Simulation summary

Task: estimate the DFT (r2SCAN) result for the (110) surface of WCrFeAl [F-43m] (8.3 Å film) (remark: doubtful).
Answer: surface energy 2.15 J/m2

Q: What does DFT (PBEsol) give for LaRhSn (10-10) [P-62m] (6.4 Å thin film)?
A: The surface energy is 1.19 J/m2.

Q: What does DFT (PBEsol) give for BaMgO2 (001) [Pnma] (12.0 Å thin film)?
A: The surface energy is 0.85 J/m2.

Task: estimate the DFT (PBEsol) result for Ni3Sn (100) [I4/mmm] (3.8 Å thin film).
Answer: surface energy 1.85 J/m2

Task: estimate the vdW-DF3-opt2 result for Ti4TaRu5 (110) [P4/mmm] (8.7 Å thin film) (remark: doubtful: it includes the strain energy of another functional's geometry).
Answer: surface energy 2.75 J/m2

Q: What does hybrid DFT (HSE06) give for the (11-20) surface of IrSb [P63/mmc] (8.0 Å film) (remark: doubtful: it includes the strain energy of another functional's geometry)?
A: The surface energy is 1.22 J/m2.

Task: estimate the DFT (r2SCAN) result for CaAlSiH (11-20) [P3m1] (10.3 Å thin film).
Answer: surface energy 1.02 J/m2

Task: estimate the hybrid DFT (HSE06) result for the (11-20) surface of Ti4GaGeN2 [P-6m2] (7.5 Å film) (remark: doubtful: it includes the strain energy of another functional's geometry).
Answer: surface energy 2.09 J/m2

Task: estimate the DFT (r2SCAN) result for Hf2Ni2Sn (100) [P42/mnm] (7.0 Å thin film).
Answer: surface energy 2.02 J/m2

Task: estimate the MACE-MPA-0 (machine-learned potential) result for BaGa3Al (100) [I4mm] (11.4 Å thin film).
Answer: surface energy 0.61 J/m2

Q: What does PET-OMat-S (machine-learned potential) give for MnPd3Ga2 (110) [P4/mmm] (6.6 Å thin film)?
A: The surface energy is 0.86 J/m2.

Q: What does DFT (PBEsol) give for Mg7InSn2 (100) [I4/mmm] (4.8 Å thin film)?
A: The surface energy is 0.65 J/m2.

Q: What does PET-MAD-S 1.6 (machine-learned potential) give for Pd5Au4Ag2 (010) [P-1] (14.5 Å thin film)?
A: The surface energy is 1.36 J/m2.

Task: estimate the DFT (r2SCAN) result for Ti2ZnAl3 (10-10) [P63/mmc] (8.9 Å thin film).
Answer: surface energy 1.76 J/m2

Task: estimate the PET-OMat-S (machine-learned potential) result for Hf2IrAl3 (10-10) [P63/mmc] (9.0 Å thin film).
Answer: surface energy 1.56 J/m2

Task: estimate the vdW-DF-cx result for the (100) surface of TiIrAl2 [I-4m2] (5.8 Å film) (remark: doubtful: it includes the strain energy of another functional's geometry).
Answer: surface energy 2.28 J/m2